Simulation summary

gaseous AlMe2(iBu) (name: isobutyldimethylaluminium) was studied in binary-encounter-Bethe (BEB) theory on Hartree-Fock orbitals with an ωB97M-V threshold (remark: this method missed its lab check), where its peak value of the total electron ionisation cross-section Q_ion equals 19.9 Å².
gaseous BCl(NMe3) (name: chloro(trimethylamine)boron) was studied in binary-encounter-Bethe (BEB) theory on Hartree-Fock orbitals with an ωB97M-V threshold (remark: this method missed its lab check), where its peak value of the total electron ionisation cross-section Q_ion equals 15.9 Å².
Within binary-encounter-Bethe (BEB) theory on G0W0 levels//ωB97X-D3(BJ), gaseous Ru(acac)(CO) (name: (acetylacetonato)(carbonyl)ruthenium) (remark: not checked against measurements) is found to have a peak value of the total electron ionisation cross-section Q_ion of 26.2 Å² and an electron impact energy at maximum σ_ion of 79 eV.
Within binary-encounter-Bethe (BEB) theory on G0W0 levels//ωB97X-D3(BJ), gaseous AlH3(PH3) (name: trihydrido(phosphine)aluminium) (remark: this method missed its lab check) is found to have a peak value of the total electron ionisation cross-section Q_ion of 9.71 Å².
Within binary-encounter-Bethe (BEB) theory on Hartree-Fock orbitals with an ωB97M-V threshold, gaseous Ru(CO)4(py) (name: tetracarbonyl(pyridine)ruthenium) (remark: not checked against measurements) is found to have a peak value of the total electron ionisation cross-section Q_ion of 26.7 Å² and an electron impact energy at maximum σ_ion of 86 eV.
Within binary-encounter-Bethe (BEB) theory on Hartree-Fock orbitals with an ωB97M-V threshold, gaseous GaHBr2 (name: dibromohydridogallium) (remark: this method missed its lab check) is found to have a peak value of the total electron ionisation cross-section Q_ion of 10.9 Å².
gaseous Te(tBu)2 (name: bis(tert-butyl)tellurium) was studied in binary-encounter-Bethe (BEB) theory on Hartree-Fock orbitals with an ωB97M-V threshold (remark: this method missed its lab check), where its peak value of the total electron ionisation cross-section Q_ion equals 26.7 Å².
gaseous Al(SiH3)Cl2 (name: dichloro(silyl)aluminium) was studied in binary-encounter-Bethe (BEB) theory on Hartree-Fock orbitals with an ωB97M-V threshold (remark: this method missed its lab check), where its peak value of the total electron ionisation cross-section Q_ion equals 13.1 Å².
gaseous SnCl3(NHtBu) (name: (tert-butylamido)trichlorotin) was studied in binary-encounter-Bethe (BEB) theory on Hartree-Fock orbitals with an ωB97M-V threshold (remark: this method missed its lab check), where its peak value of the total electron ionisation cross-section Q_ion equals 24.1 Å².
Within binary-encounter-Bethe (BEB) theory on G0W0 levels//ωB97X-D3(BJ), gaseous Nb(NMe2)5 (name: pentakis(dimethylamido)niobium) (remark: not checked against measurements) is found to have a peak value of the total electron ionisation cross-section Q_ion of 51.7 Å² and an electron impact energy at maximum σ_ion of 72 eV.
gaseous SiOFBr (name: bromofluorooxosilicon) was studied in binary-encounter-Bethe (BEB) theory on Hartree-Fock orbitals with an ωB97M-V threshold (remark: this method missed its lab check), where its peak value of the total electron ionisation cross-section Q_ion equals 7.95 Å².
Within binary-encounter-Bethe (BEB) theory on G0W0 levels//ωB97X-D3(BJ), gaseous SiH(OH)3 (name: trihydroxysilane) (remark: this method missed its lab check) is found to have a peak value of the total electron ionisation cross-section Q_ion of 8.86 Å².
Within binary-encounter-Bethe (BEB) theory on Hartree-Fock orbitals with an ωB97M-V threshold, gaseous BClI (name: chloroiodoboron) (remark: this method missed its lab check) is found to have a peak value of the total electron ionisation cross-section Q_ion of 10.0 Å².
gaseous Ge(SH)4 (name: tetrakis(sulfanyl)germane) was studied in binary-encounter-Bethe (BEB) theory on G0W0 levels//ωB97X-D3(BJ) (remark: this method missed its lab check), where its peak value of the total electron ionisation cross-section Q_ion equals 20.4 Å².
Within binary-encounter-Bethe (BEB) theory on G0W0 levels//ωB97X-D3(BJ), gaseous SiH(NCO) (name: hydrido(isocyanato)silicon) (remark: this method missed its lab check) is found to have a peak value of the total electron ionisation cross-section Q_ion of 8.41 Å².
gaseous MoO2(NH2)(iPr-amd) (name: amido(N,N'-diisopropylacetamidinato)dioxomolybdenum) was studied in binary-encounter-Bethe (BEB) theory on Hartree-Fock orbitals with an ωB97M-V threshold (remark: not checked against measurements), where its peak value of the total electron ionisation cross-section Q_ion equals 32.0 Å² and its electron impact energy at maximum σ_ion equals 82 eV.